{"formula": "trigonal MgMn3S4", "sg": "No. 164", "case": "at 1.5 GPa", "xc": "PBE", "largest on-site spin moment [μB]": 4.122}
{"formula": "rhombohedral Li3CoF6", "sg": "No. 148", "xc": "revPBE", "largest on-site spin moment [μB]": 3.108}